Calculated properties

When InGa2N3 (R3) (-2.4% biaxial strain in the (0001) plane) is calculated with DFT-PBE, the mean atomic volume is 12.7 A^3/atom.